Nb2Pd3S8 (Pbam, #55) / r2SCAN / bulk over shear modulus 1.30 / longitudinal sound speed 3.46 km/s / transverse sound speed 2.13 km/s / mean sound speed 2.35 km/s / Debye temperature 254 K / minimum lattice thermal conductivity 0.57 W/(m K)